First-principles data

r²SCAN on r²SCAN+rVV10 geometries run on hydroxylated (-111) surface of monoclinic HfO2 (2.3 terminal OH/nm², 2.3 bridging OH/nm², 2.3 H2O/nm²), surface Hf atom (bonded to 6 O, and to O of the adsorbate; 1.9 Å below the adsorbate-free surface's top heavy atom) beside reacted acetic acid (split into C2H3O2 (on Hf) and H (on O)), coverage 0.76 × 10¹⁴ cm⁻² (remark: other products may be lower) finished: ground-state QTAIM charge of Hf = 2.67 e, Bader charge on Hf in the core-hole state, including the charge of the hole = 2.83 e
DFT (r2SCAN) run on tetragonal MoSi2 [I4/mmm], hafnium on the molybdenum sublattice at the (110) stacking fault, rigid-body shift (1/4)[1-11] finished: Q_Bader(Hf), site nearest the fault plane = 1.22 e, nearest-neighbour distance of Hf at the site closest to the fault plane = 2.599 Å, Bader charge on Hf in the bulk-like region far from the fault = 1.18 e, nearest-neighbor distance of Hf far from the fault = 2.623 Å, relaxation volume Ω_rel in the bulk-like region distant from the fault = 7.0 Å^3
DFT (r2SCAN) run on HfZrO4 [Pc], La on Zr's site, polar orthorhombic phase, Hf and Zr in alternate (001) planes, charge -1, atom: Hf with 7 O at 2.01 to 2.32 Å, 3.7 Å from the defect finished: Hf Bader charge q (ground state) = 2.64 e, Δq_Bader(Hf) relative to the pristine bulk = -0.02 e
r²SCAN on r²SCAN+rVV10 geometries run on amorphous SiO2 with 4.1 OH per nm², Hf atom (in C8H20HfO4; bonded to 4 O, and to O of the surface) of reacted Hf(OEt)4 (split into C6H15HfO3 (on O) and C2H5O (on Si)), coverage 0.34 per nm² (remark: one small patch, and a learned potential made the glass; the surface is metastable, as it has a lower form; other products may be lower) finished: ground-state QTAIM charge of Hf = 2.59 e, Bader charge on Hf in the core-hole state, including the charge of the hole = 2.75 e, extra electrons in the adsorbate's Bader volumes with the core hole relative to the ground state (overestimate of charge transfer) = 0.19
r²SCAN on r²SCAN+rVV10 geometries run on clean TiN(100) surface, Hf atom (bonded to 4 I, and to N of the surface) of intact adsorbed HfI4, coverage 0.86 × 10¹⁴ cm⁻² finished: ground-state QTAIM charge of Hf = 1.86 e, Bader charge on Hf in the core-hole state, including the charge of the hole = 1.44 e, extra electrons in the adsorbate's Bader volumes with the core hole relative to the ground state (overestimate of charge transfer) = 1.20
r²SCAN on r²SCAN+rVV10 geometries run on H-covered Si(100)-p(2×1) with all dimers doubly occupied (one H per dimer Si), Hf atom (bonded to 4 Cl and H) of intact adsorbed HfCl4, coverage 0.85 × 10¹⁴ cm⁻² (remark: less sure, as electrons probably drifted into a level that the hole pulls down) finished: Bader charge on Hf in the core-hole state, including the charge of the hole = 2.28 e, extra electrons in the adsorbate's Bader volumes with the core hole relative to the ground state (overestimate of charge transfer) = 0.19
DFT (r2SCAN) run on tetragonal HfSiO4 [I41/amd], N_O–N_O pair, q = 0 finished: Bader charge of one Hf atom 2.0 Å from the defect center = 2.61 e, Bader charge of one Si atom 2.1 Å from the defect center = 3.15 e, Bader charge of one Si atom 2.2 Å from the defect center = 3.15 e, q_Bader(O) averaged over 2 atoms 2.5 Å from the defect center = -1.48 e, Bader charge of one Hf atom 2.7 Å from the defect center = 2.70 e, q_Bader(O) averaged over 2 atoms 2.8 Å from the defect center = -1.48 e
DFT (r2SCAN) run on TiN(111)–orthorhombic Hf0.5Zr0.5O2–TiN(111) sandwich structure with its oxygen content raised by 5.6 atoms/nm², Hf atom (bonded to 6 O at 2.07 to 2.45 Å and 1 C at 2.12 Å; bonded to the added C; 2.8 Å into the orthorhombic Hf0.5Zr0.5O2 from the electrode's outer plane that the polarization points towards) at interstitial C (1.4 Å outside the electrode's outer plane that the polarization points towards) in a stack (remark: one small model of the interface; the oxide has a head-to-head domain wall; includes a wider rearrangement of the stack) finished: ground-state QTAIM charge of Hf = 2.52 e, number of electrons gained by the core-ionized atom in bands within ~1 eV of E_F = 0.43